Simulation summary

LiGeF3 in R-3 / HSE / calculated VBM–CBM gap 4.5 eV
zavaritskite (BiOF) in P4/nmm / r²SCAN / basal-plane hole effective mass 2.1 m_e / m*h,∥c 5.5 m_e
CaMgZn in P6̄2m, No. 189 / r²SCAN / hyperbolic bandwidth 0.00 eV / absorptive part ε2 of the interband dielectric function averaged from 800 to 2500 nm 26
Cl₇PoZr₃ in P1, No. 1 / r²SCAN+rVV10 / net magnetic moment μ 0.0 μ_B/atom
ordered WTe₀.₅Se₁.₅ in P3m1, No. 156 / r²SCAN+rVV10 / effective mass of electrons 0.50 m_e
tau-boride B₆Ni₂₁Zr₂ / r²SCAN / EFG Vzz (Zr) 0.00 ×10²¹ V/m² / EFG Vzz (B) 0.25 ×10²¹ V/m² / asymmetry parameter of the electric field gradient at B 0.00 / modulus of the boron nuclear quadrupole coupling e²Qq/h 0.242 MHz / highest zero-field quadrupole resonance frequency of the B nuclei 0.121 MHz
In₃Ti₂Zr₂ in Cmmm, No. 65 / r²SCAN / normalized volume derivative of the magnetic moment, (V/M)(dM/dV) 0.89 / bulk modulus of elasticity 96.8 GPa
CoIrNi in Imm2, No. 44 / r²SCAN / net magnetization 1.10 T / degree of spin polarisation at the Fermi energy -30 %